Simulation summary

## B2Ni8YZr in No. 191
r²SCAN results
magnetic moment per atom: 0.0 Bohr magnetons per atom

## CaCs3Eu4Mo8O32 in No. 1
r²SCAN results
remark: the magnetic order is undecided
magnetic moment per atom: 0.5 Bohr magnetons per atom

## Co25Ni4 in I-43m
r²SCAN results
magnetic moment per atom: 1.7 Bohr magnetons per atom

## LaCoB5O10 in P21/c
r2SCAN+U results
remark: the magnetic order is undecided
magnetic moment per atom: 0.2 Bohr magnetons per atom